Simulation summary

formula & symmetry & case & theory & remark & result \\
\hline
B1 hafnium mononitride & - & point defect $\mathrm{V_{Hf}}^{×}$, supercell size: 32 atoms & DFT-PBE & - & near-Fermi-level density of states (DOS, window half-width ≈ 0.4 eV) 0.290 states/eV per atom \\
In$_{2}$NAs & P3m1, trigonal & point defect $\mathrm{Cd_{In}}$ (site 3 of 6), 16.7% Cd-doped & WC & - & near-Fermi-level density of states (DOS, window half-width ≈ 0.4 eV) 0.225 states/eV per atom \\
MoV$_{3}$Ti$_{4}$N$_{4}$ & Pmm2, orthorhombic & point defect $\mathrm{S_{N}}$ (site 2 of 4), 25% S-doped & LDA (VWN) & - & near-Fermi-level density of states (DOS, window half-width ≈ 0.4 eV) 0.813 states/eV per atom \\
W$_{2}$CoTa & F-43m, cubic & - & DFT-PBEsol & not the ground state & near-Fermi-level density of states (DOS, window half-width ≈ 0.4 eV) 0.783 states/eV per atom; degree of spin polarisation around E$_{F}$ -0.92 %; largest local spin magnetic moment μ$_{spin}$ 1.320 μ_B \\
Pb$_{3}$HgNa$_{4}$Li$_{8}$ & Pm-3m, cubic & - & RPBE & - & near-Fermi-level density of states (DOS, window half-width ≈ 0.4 eV) 0.350 states/eV per atom \\
VHfN$_{2}$ & P-6m2, hexagonal & point defect $\mathrm{H_{i}}^{×}$, supercell size: 32 atoms & DFT-PBEsol & - & near-Fermi-level density of states (DOS, window half-width ≈ 0.4 eV) 0.573 states/eV per atom \\
RuMo & P-6m2, hexagonal & - & rev-vdW-DF2 & - & near-Fermi-level density of states (DOS, window half-width ≈ 0.4 eV) 0.950 states/eV per atom \\
MoWTaN$_{3}$ & P3m1, trigonal & point defect $\mathrm{V_{W}}^{×}$, supercell size: 24 atoms & DFT-PBEsol & - & near-Fermi-level density of states (DOS, window half-width ≈ 0.4 eV) 0.270 states/eV per atom \\